clean Ru(0001) surface, reaction [C4H6O]H* + RuO4 → [C4H6O]ORuO2(OH)* at a full inhibitor layer of butanal (bound by butanal → C4H7O* + ½ H2; 3.8 per nm²), 1.57 nm² cell, gas at 10 Pa
functional: transition-state theory on r2SCAN+rVV10
remark: not checked against measurements; its electronic state is in doubt; with estimated vibrations
log10 of the reactive uptake coefficient at 250 °C: -0.1

a-SiO$_{2}$ with a surface OH coverage of 4.1 per nm², reaction O-H* + Ir(MeCp)(chd) → O-Ir(chd)* + MeCpH (Ir(MeCp)(chd) = (1,3-cyclohexadiene)(methylcyclopentadienyl)iridium), 1.45 nm² cell, gas at 10 Pa
functional: transition-state theory on ωB97M-V//r2SCAN+rVV10
remark: not checked against measurements; one patch of a glass that a learned potential made; the slab has a lower form
Arrhenius desorption energy E$_{des}$ of the gaseous product, T = 250 °C: 1.31 eV
decadic logarithm of the rate constant for release of the gaseous product from the surface in s⁻¹ at 250 °C: 6.1

bare TiN(100) slab, reaction [C2H5S]* + Ru(EtCp)2 → EtCp* + [C2H5S]Ru(EtCp) (Ru(EtCp)2 = bis(ethylcyclopentadienyl)ruthenium) at a full inhibitor layer of diethyl disulfide (bound by Et2S2 → 2 C2H5S*; 2.8 per nm²), 1.78 nm² cell
functional: r2SCAN+rVV10
remark: not checked against measurements; from a constrained structure, not a true saddle; its electronic state is in doubt
energy barrier with respect to the adsorbed state: 5.31 eV

clean W(110) surface, H2O adsorbed on a full inhibitor layer of ethanethiol (bound by EtSH → C2H5S* + ½ H2; 6.1 per nm²), 1.48 nm² cell
functional: r2SCAN+rVV10
change in the cell's dipole moment on adsorption (positive if its positive end points outward): 0.11 e Å
work function change ΔΦ on adsorption: -0.14 eV
ZPE correction to the adsorption energy: 0.03 eV
adsorption entropy from harmonic vibrational frequencies at 250 °C and 1 bar: -78 J/(mol K)

aminated monoclinic HfO2(001), with 3.8 bridging NH2 and 3.8 bridging OH per nm², reaction O-H* + MoF6 → O-MoF5* + HF, 1.06 nm² cell, gas at 10 Pa
functional: transition-state theory on rev-vdW-DF2//r2SCAN+rVV10
remark: not checked against measurements; the slab has a lower form
Arrhenius desorption energy E$_{des}$ of the gaseous product, T = 250 °C: 0.55 eV
decadic logarithm of the rate constant for release of the gaseous product from the surface in s⁻¹ at 250 °C: 11.1

clean Cu(100) surface, tricarbonyl(trimethylenemethane)ruthenium adsorbed on a full inhibitor layer of (dimethylamino)trimethylsilane (bound by SiMe3(NMe2) → SiC5H14N* + ½ H2; 2.0 per nm²), less one molecule per cell,, 1.01 nm² cell
functional: r2SCAN+rVV10
minimum C(molecule)–Cu(surface) distance: 2.00 Å
precursor Ru height above the top non-hydrogen atom of the undisturbed layer: -2.4 Å
Bader net charge of the adsorbate: -1.10 e

clean amorphous Al$_{2}$O$_{3}$, bis(ethylcyclopentadienyl)ruthenium adsorbed on a full inhibitor layer of aniline (bound by aniline → C6H6N* + H*; 2.7 per nm²), less one molecule per cell,, 1.11 nm² cell
functional: transition-state theory on HSE06-D3(BJ)//r2SCAN+rVV10
remark: not checked against measurements; crowded by its periodic images; one patch of a glass that a learned potential made; with estimated vibrations
activation energy for molecular desorption from the Arrhenius equation at 250 °C: 1.33 eV
log10 of the molecular desorption rate constant in s⁻¹ at 150 °C: 2.3
log10 of the molecular desorption rate constant in s⁻¹ at 250 °C: 5.4
log10 of the molecular desorption rate constant in s⁻¹ at 350 °C: 7.4